Simulation summary

Formula  Case  Method  Remark  Mean Born effective charge Z*_aa of Ta [e]  ⟨Z*_bb⟩ of Ta [e]  Average Born effective charge of Ta along the c axis [e]  Mean Born effective charge Z*_aa of O [e]  ⟨Z*_bb⟩ of O [e]  Average Born effective charge of O along the c axis [e]
perovskite-phase BaTiO₃ with Ta occupying 1 of the Ti sites and N occupying 1 of the O sites in 8 formula units  lowest-energy config. found, stress = 0, SG Cm, pseudocubic a ≤ b ≤ c  PBEsol on r2SCAN+rVV10 geometries  not checked against measurements  7.13  7.13  7.97  -3.09  -3.09  -2.86